Calculated properties

CuTaTi2 (P4/mmm) was studied in DFT (PBEsol), where its in-plane ρλ product equals 5.963 10⁻¹⁶ Ω m² and its c-axis resistivity–mean free path product equals 10.06 10⁻¹⁶ Ω m².